We ran rev-vdW-DF2 on an ordered monolayer of the phosphonic acid C4H11O3P (R-PO(OH)2 → RPO3* + H2, R = butyl) on clean Cu(100) (5.26 molecules per nm², 2 per cell) and found that its number of gauche bonds in the tails is 0 per cell, its mean number of bonds to the surface is 4.5 per molecule and its mean bond length from the molecule's O to the surface's Cu is 2.02 Å. We ran transition-state theory on ωB97M-V//PBE0-D3(BJ) on the gas-phase reaction ZnH(NMe2) → ZnH2 + MeN=CH2 (remark: not checked against measurements) and found that its log10 of the high-pressure rate constant in s⁻¹ (200 °C) is -5.9, its log10 of the high-pressure rate constant in s⁻¹ (300 °C) is -2.4 and its log10 of the high-pressure rate constant in s⁻¹ (400 °C) is 0.0. When the transfer of one N(CH₃)₂ ligand from adsorbed Mo(N(CH₃)₂)2 to the Mo(110) surface (leaving adsorbed Mo(N(CH₃)₂)) is calculated with rev-vdW-DF2 (remark: this method puts whole depositions too far uphill), the reaction energy (each species adsorbed separately) is 0.57 eV. We ran r²SCAN on the 9 non-hydroxyl O atoms (those within 4 Å of the defect) at interstitial H (charge -1; as a hydroxyl; nearest metals Zn at 2.2 Å, In at 2.4 Å, In at 2.6 Å, Ga at 2.7 Å and Zn at 3.2 Å) in non-crystalline In–Ga–Zn oxide with [In]:[Ga]:[Zn] = 4:1:1 (remark: not checked against measurements; a learned potential made the glass; the structure isn't a minimum in HSE06; metals trap two of the electrons, and in HSE06 such forms are almost never as stable as charge +1; includes a lasting rearrangement of the glass; without the cell's charged background, about 0.2 eV higher per unit of positive charge) and found that its mean initial-state O 1s binding-energy shift (relative to the same atoms without the defect) is 0.11 eV. When gaseous Ta(O)H (name: hydridooxotantalum) is calculated with ωB97M-V//ωB97X-D3(BJ) (remark: not checked against measurements), the anion vertical detachment energy is 1.41 eV. We ran r2SCAN+rVV10 on Ba-substituted perovskite SrTiO₃ (1 Ba on Sr sites per 4 formula units) ((001) film at +3% biaxial strain, space group Pmm2, pseudocubic axes a ≤ b) (remark: not checked against measurements; for one orientation of the dopants; its symmetry isn't settled; omits the quantum motion that keeps real SrTiO3 non-polar; includes local shifts around the defects) and found that its mean polar displacement of Ti along a is 0.153 Å, its mean polar displacement of Ti along b is 0.153 Å and its mean polar displacement of Ti along c is 0.000 Å. When V_O defect in the interface region of a-HfO₂ on a-In₃GaZn₂O₈ (0.1 Å into the amorphous HfO2 from interface 1, at a site bonded to 2 Hf + 1 Zn) is calculated with HSE (remark: one site in one model; one charge is only metastable; not converged with the cell's size; a lower structure may be missing; this method missed its lab check; includes rebonding), the mass-weighted displacement ΔQ between the charge states (+2/0) is 15.2 amu^½ Å. When C migration by the interstitial mechanism in alpha-quartz GeO2 (P3121) (path: the lowest for long-range travel along one line, charge 0) is calculated with r²SCAN (remark: not checked against measurements), the migration barrier is 2.82 eV. We ran r2SCAN-D4//ωB97X-D3(BJ) on the gas-phase dissociative ionization e⁻ + InBr3(thf) → InBr3 + THF⁺ + 2 e⁻ (thf: tetrahydrofuran) (remark: not checked against measurements) and found that its thermochemical threshold energy at 0 K is 10.00 eV. When the reaction N-H* + HfCp(NMe2)3 → N-Hf(C5H5)(NMe2)2* + HNMe2 (HfCp(NMe2)3 = (cyclopentadienyl)tris(dimethylamido)hafnium) at a full inhibitor layer of acetic acid (bound by AcOH + NH2* → C2H3O2* + NH3; 4.3 per nm²), less one molecule per cell, on amorphous Si3N4 with 4.3 NH2 and 4.3 NH per nm² (1.16 nm² cell, gas at 10 Pa) is calculated with transition-state theory on optB88-vdW//r2SCAN+rVV10 (remark: not checked against measurements; its edge-sharing tetrahedra may be unusually reactive; one patch of a glass that a learned potential made; the slab has a lower form; with estimated vibrations), the log10 of the net rate per site in s⁻¹, ignoring competing reactions (150 °C) is -9.0, the log10 of the net rate per site in s⁻¹, ignoring competing reactions (250 °C) is -8.2 and the log10 of the net rate per site in s⁻¹, ignoring competing reactions (350 °C) is -7.7. We ran transition-state theory on HSE06-D3(BJ)//r2SCAN+rVV10 on the reaction TiCl4 → TiCl3* + Cl* on amorphous TiO2 with 4.1 OH per nm² (1.46 nm² cell, gas at 10 Pa) (remark: r2SCAN+rVV10 missed its lab check on sticking probabilities; one patch of a glass that a learned potential made; the adsorbed molecule has a nearly broken bond; with estimated vibrations) and found that its log10 of the rate constant of the reaction from the adsorbed state in s⁻¹ (250 °C) is 7.1. When a native O interstitial neighboring a H interstitial in alpha-Al₂O₃ (charge -1, C1 symmetry, local vibrational mode: the 2nd highest of 5, a bend or wag of H across its bond to O) is calculated with PBEsol at r2SCAN's lattice, the harmonic wavenumber (80-site cell, one k-point) is 1269 cm-1. We ran r²SCAN on ZrO₂ with the monoclinic P21/c structure and 3.12% cationic substitution by Sn (stress-free, one quasi-random Zr31SnO64 cell) (remark: not checked against measurements) and found that its mean optical permittivity is 4.84. When the second intermediate in the aqueous cleavage of the Si-O bond of Si(C2H5)(OH)2-OSiH3 (a cluster model of a low-k film or a silane's monolayer) by HF (3 further explicit waters, etchant at 1 mol/L, associative path; at this point: adduct) is calculated with ωB97M-V/SMD//B3LYP-D4, the Si-O Wiberg bond order (bond to the leaving group) is 0.31, the intrinsic atomic orbital charge on the central Si is 1.83 e, the intrinsic atomic orbital charge on the leaving O is -0.85 e and the Si-F Wiberg bond order (new bond) is 0.52. When gaseous Ru(iPrCp) (name: (isopropylcyclopentadienyl)ruthenium) is calculated with ωB97M-V//ωB97X-D3(BJ), the electronic energy of the quartet relative to the doublet is 0.29 eV. When amorphous InGaZnO4 of low density (5.24 g/cm³) is calculated with r²SCAN (remark: a learned potential made the glass), the electronic dielectric constant is 3.68 and the density is 5.24 g/cm³. When Ga,Ta co-doped antipolar orthorhombic Pbca ZrO₂ with 3.12% Ga and 3.12% Ta on the cation sites (stress-free, one quasi-random Zr30GaTaO64 cell) is calculated with DFT-LDA (remark: not checked against measurements), the energy relative to the polar Pca21 phase is -10.1 meV per formula unit. We ran rev-vdW-DF2 on CO adsorbed on O-precovered (8.1 nm⁻²) Si-terminated CoSi₂(111) (1.12 nm² cell) (remark: the surface itself rearranges; the layer rearranges into a lower form than its reference; the layer has a lower arrangement that the search missed; the search may have missed a lower arrangement of the layer; may include a further rebuilding of the surface) and found that its shortest bond from adsorbate C to surface Co is 1.75 Å and its C-O bond length within the adsorbate is 1.16 Å. When gaseous Mo(acac)2⁻ (quartet, rearranged, anion of: bis(acetylacetonato)molybdenum) is calculated with ωB97X-D3(BJ) (remark: a ground state's spin is unsure), the shortest Mo-O distance is 2.005 Å. We ran r2SCAN with semicore states on an O atom (bonded to 2 In and 1 Ga at 1.88 to 2.22 Å) in amorphous In-Ga-Zn oxide (In:Ga:Zn = 3:1:1) (defect-free, quenched sample 4) (remark: such values missed their lab check; a learned potential made the glass) and found that its quadrupole coupling C_Q of ¹⁷O is 3.08 MHz. We ran GGA-PBEsol on P at the Σ5 (001) twist grain boundary in fcc Ir (one solute atom per 0.74 nm²) (remark: only its sign in r2SCAN was checked against measurements) and found that its Rice-Wang change in the work of separation per solute atom (negative if embrittling) (solute left where the cleavage finds it) is -1.81 eV. When the initial uptake of bis(cyclopentadienyl)dihydridomolybdenum with no inhibitor on amorphous Si3N4 with 4.3 NH2 and 4.3 NH per nm² versus amorphous SiO2 with 4.1 OH per nm² (precursor at 10 Pa) is calculated with transition-state theory on ωB97M-V//r2SCAN+rVV10 (no better than guessing on published processes) (remark: r2SCAN+rVV10 missed its lab check on sticking probabilities; first steps on ideal surfaces, not a film's selectivity; one patch of a glass that a learned potential made; the slab has a lower form; this approach missed its lab check on selectivity; uptake on SiO2 may be too high), the log10 of the uptake rate on Si3N4 over that on SiO2 (250 °C) is -15.6 and the log10 of the uptake rate on Si3N4 over that on SiO2 (350 °C) is -13.3. We ran B2GP-PLYP-D3(BJ)//ωB97X-D3(BJ) on Cl⁻ production by DEA to gas-phase NbOCl with NbO as the neutral fragment (remark: not checked against measurements) and found that its thermochemical threshold energy at 0 K is 1.00 eV. We ran PBEsol on HSE06 geometries on a Cu interstitial neighboring Al replacing Si in alpha-quartz SiO₂ (P3₂21, #154) (charge +1, spin 1/2, about C1 symmetry, nucleus: Si with 4 O at 1.59 to 1.64 Å, 2.8 Å from the atom with the most spin) (remark: the isotropic part lacks core polarization) and found that its isotropic ²⁹Si hyperfine coupling a is 4.26 MHz and its axial ²⁹Si hyperfine coupling b (A∥ = a + 2b) is 0.62 MHz.